Formula  System  Functional  Remark  Result
4-layer MoS2 with AbA BaB AbA BaB stacking  stacking sequence read from the bottom up, capital letters denote anions  LDA  not checked against measurements  out-of-plane distance between the interfacial atomic planes of layers 1 and 2 from the bottom 2.926 Å; out-of-plane distance between the interfacial atomic planes of layers 2 and 3 from the bottom 2.931 Å; out-of-plane distance between the interfacial atomic planes of layers 3 and 4 from the bottom 2.926 Å
a stack of MoS2, WS2 and WS2 (bottom to top) in AbA CaC AcA stacking  sites lettered from the bottom, anions in capitals, strained to a common lattice  r2SCAN+rVV10  not checked against measurements  out-of-plane distance between the interfacial atomic planes of layers 1 and 2 from the bottom 3.111 Å; out-of-plane distance between the interfacial atomic planes of layers 2 and 3 from the bottom 3.135 Å